Calculated properties

1. InTi2C MAX phase, biaxial ε_∥ = +0.75%, (11-20) plane: PET-OMAD-S (machine-learned potential) volume per atom 14.8 Å3/atom
2. InAlGaScO6 (R3, No. 146), ε_[0001] = -0.75%, uniaxial: DFT-LDA E_strain 0.445 meV/atom, uniaxial normal stress (compression negative) -1.767 GPa
3. tungsten molybdenum oxide (WMoO6), isolated sheet: GGA-PBE (remark: doubtful) CBM depth below vacuum 6.91 eV
4. PbTiSrBaO6 (Pmm2, No. 25), biaxial ε_∥ = +1.6%, (001) plane: r²SCAN (remark: doubtful) m_h* (harmonic average over directions) 1.241 m0